Computed values

Ba3Ga3N5 (C2/c), (100) surface; r²SCAN; ionization energy: 2.04 eV
monoclinic Sr2CaWO6 (#14); r²SCAN; a-axis lattice thermal conductivity at 300 K (r2SCAN, phonon BTE): 2.63 W/m-K; lattice thermal conductivity along the b axis at 300 K (BTE, r2SCAN): 2.49 W/m-K; lattice thermal conductivity κ_L in the c direction at 300 K from the phonon BTE with the r2SCAN functional: 2.70 W/m-K; phonon mean-free-path at a normalised accumulated thermal conductivity of 0.5 at 300 K (Peierls–Boltzmann equation, r²SCAN): 27.2 nm; isotropic average of the lattice thermal conductivity tensor at 300 K without isotopic disorder (phonon Boltzmann equation, r2SCAN meta-GGA): 2.67 W/m-K; 4-phonon to total scattering rate ratio for heat-carrying modes (phonon BTE, r2SCAN, 300 K): 11.4 %
trigonal AgScSe2 (#164), (10-12) slab; r²SCAN; surface energy: 0.35 J/m2
tetragonal Pr2WC2 (#136); r²SCAN; bulk modulus B_0: 133 GPa